formula & system & functional & remark & H binding energy for a Fermi level at the top of the Ge valence band, measured from interstitial H lying 7.0 Å into the Ge (positive means bound) [eV] & binding energy with respect to the hydrogen interstitial 7.0 Å deep in the germanium (positive when bound) for a Fermi level in the middle of the germanium band gap [eV] & binding energy relative to interstitial H at a depth of 7.0 Å in the Ge (positive if bound) with the Fermi level at the Ge conduction band minimum [eV] \\
\hline
threefold-coordinated Ge defect (bonded to three Ge) to which H is added, near the interface of SiO$_2$ on (001)-oriented Ge & 1.0 Å into the Ge from interface 2 & r²SCAN & one site in one model; a lower structure may be missing; not checked against measurements & 1.87 & 1.87 & 1.71 \\